Calculated properties

| Crystal | Case | Method | Remark | ΔE$_f$ (vs. CH$_4$(g), H$_2$O(g), H$_2$(g)) [eV] |
|---|---|---|---|---|
| HCO adsorbed on Ru(0001) precovered with p-cymene at 0.6 molecules per nm² | 1.59 nm² cell, cymene: p-cymene | rev-vdW-DF2 | this method missed its lab check on clean surfaces; an adsorbed state may be short-lived | 1.18 |